{"compound": "clean (010) surface of β-Ga2O3", "system": "surface Ga atom (bonded to 5 O; 1.7 Å below the adsorbate-free surface's top heavy atom) beside intact adsorbed hexafluoroacetylacetone (enol), 0.73 nm⁻² coverage", "method": "r2SCAN+rVV10", "remark": "the surface is metastable, as it has a lower form; at best metastable, as a reacted form is lower; a bond of the surface opens", "shortest Ga–O bond length [Å]": 1.83, "longest Ga–O bond length [Å]": 2.05}